Simulation summary

compound & system & theory & remark & result \\
\hline
CH2OH coadsorbed with acac on Ir(211) (acac preadsorbed at 1.6 nm⁻²) & 1.82 nm² cell, acac: acetylacetonate & r²SCAN+rVV10//rev-vdW-DF2 & the same calculation in rev-vdW-DF2 missed its lab check on clean surfaces; the layer has a lower arrangement that the search missed; the search may have missed a lower arrangement of the layer & formation energy relative to CH4(g), H2O(g) and H2(g) 0.21 eV \\
CHCCCHCHC on O/Rh(211) at an O precoverage of 5.6 atoms/nm² & 1.07 nm² cell & RPBE//rev-vdW-DF2 & the same calculation in rev-vdW-DF2 missed its lab check on clean surfaces; the layer rearranges into a higher form than its reference, and a lower one may exist; the search may have missed a lower arrangement of the layer & ΔEf [CH4(g)/H2(g) reference] 9.33 eV; ΔE_ads relative to the clean surface (positive = weaker adsorption) 1.29 eV \\